{"compound": "KNaHOCl", "space_group": "Pm, monoclinic", "method": "LDA", "remark": "doubtful: it includes the strain energy of another functional's geometry", "energy of mixing from K2HOCl and Na2HOCl in the P21/m structure [meV/atom]": 8.254}